DFT results

hydroxylated bixbyite In2O3(111) substrate with 3.4 × 10¹⁴ bridging OH groups/cm², Mo atom (in ClMoO2; bonded to 2 O and Cl, and to O of the surface) of the adsorbed product of the step O-H* + MoO2Cl2 → O-MoO2Cl* + HCl, coverage = 0.56/nm2 by r2SCAN+rVV10 (remark: the product may have lower forms) -> smallest bonded Mo–O distance 1.73 Å, longest Mo-O bond distance 1.74 Å, bonded Mo–Cl distance 2.26 Å, length of the Mo-O bond to the substrate 1.72 Å, vertical distance above the highest heavy atom of the adsorbate-free surface 1.3 Å
surface reaction MoOF4_ads → MoF4_ads + O_ads on single-crystal Mo(321) by optB88-vdW//rev-vdW-DF2 (remark: this method puts whole depositions too far uphill) -> energy of reaction with all species adsorbed separately -1.05 eV
the reaction cyclo[C(CH3)N(CH3)SiHN(CH3)]* → cyclo[C(CH3)N(CH3)SiN(CH3)]* + H* on Ir(111) by optB88-vdW//rev-vdW-DF2 (remark: not checked against measurements) -> energy of reaction with all species adsorbed separately 0.30 eV
amorphous InGaZnO4 (cooled at 270 K/ps), O atom (bonded to 2 In, 1 Ga and 1 Zn; 3.18 Å from the defect) at an O vacancy holding one H (charge -1; as H on metal; the missing O was bonded to 2 In, 1 Ga and 1 Zn; nearest metals Ga at 1.8 Å, Zn at 1.9 Å, In at 2.3 Å, In at 3.5 Å and In at 3.6 Å) by HSE06 on r2SCAN geometries (remark: such values missed their lab check; a learned potential made the glass; metals trap two of the electrons, and in HSE06 such forms are almost never as stable as charge +1; includes a lasting rearrangement of the glass) -> ¹⁷O quadrupolar coupling constant C_Q 0.94 MHz